SnSSe, 2D slab; HSEsol; calculated smallest direct gap 1.664 eV